{"formula": "monoclinic Ag₂CO₃", "case": "uniaxial strain ∥ [001]: -1%", "xc": "hybrid DFT (HSE06)", "computed band gap [eV]": 2.06, "expt.": "unstrained Ag2CO3 (monoclinic, P21/m): band gap 2.5 eV"}
{"formula": "TiMo2S6", "sg": "Cm", "case": "+1% biaxial strain in the (100) plane", "xc": "rev-vdW-DF2", "density of states N(E) averaged over approximately EF ± 0.2 eV [states/eV per atom]": 0.410, "strain energy per atom [meV atom⁻¹]": 1.185, "average in-plane normal stress (+ tensile, − compressive) [GPa]": 1.139}